Simulation summary

* hexagonal Mg6GaGe2(10-11) [P-62m]: DFT (r2SCAN) specific surface energy 0.81 J m⁻²
* monoclinic MnSnI4(3 1 -1) [C2/m]: r2SCAN+rVV10 (remark: perhaps lowered by a distortion) specific surface energy 0.23 J m⁻²
* orthorhombic YPtGe(1 0 1) [Pnma]: DFT (r2SCAN) specific surface energy 1.18 J m⁻²
* cubic DyCu4Hg(2 1 1) [F-43m]: DFT (r2SCAN) specific surface energy 1.56 J m⁻²